GaFeMn (space group P63/mmc, hexagonal) was studied in r2SCAN, where its formation enthalpy equals -0.10 eV atom⁻¹.
Within r2SCAN+rVV10, SnCa2S4 (space group I-42d, tetragonal) is found to have a formation enthalpy of -1.58 eV atom⁻¹.
Within r2SCAN, ReN (space group P-3m1, trigonal) is found to have a G-modulus of 208 GPa and a Young's modulus of elasticity of 530 GPa.
Within r2SCAN, Mn4SiB2 (space group Cmmm, orthorhombic) is found to have a magnetic moment per atom of 0.00 μ_B/atom.